Calculated properties

With HSE06@PBE, we obtain for In2AlGaO6 (R3) (+2.4% biaxial strain in (0001), no Poisson relaxation) a calculated energy band gap of 2.94 eV.
Calculations on CeRuPO (P4/nmm) (under an applied pressure of 20 GPa) with r²SCAN+rVV10 yield a maximum site-projected spin moment of 0.510 μ_B.